Calculated properties

r²SCAN gives Sn4SeTe7 [No. 156] a density of states within about 0.4 eV of the Fermi energy of 0.493 states/eV per atom.
optB88-vdW predicts that HfZr3S8 [No. 166] (at 7.5 GPa) has a density of states within about 0.4 eV of the Fermi energy of 0.239 states/eV per atom.
GGA-PBEsol gives MoCr3O8 [No. 65] (at 6 GPa) a density of states within about 0.4 eV of the Fermi energy of 0.366 states/eV per atom, a degree of spin polarisation around EF of 73.06 % and a highest spin moment of any atom of 2.479 Bohr magnetons.
LDA (VWN) predicts that Fe8Co7Ni [No. 123] (at 3 GPa) has a density of states within about 0.4 eV of the Fermi energy of 0.937 states/eV per atom, a degree of spin polarisation around EF of -58.25 % and a highest spin moment of any atom of 2.731 Bohr magnetons.